Calculations on ZrIrCuAl [P-43m] with DFT-LDA yield an atomic volume of 15 Å³ per atom.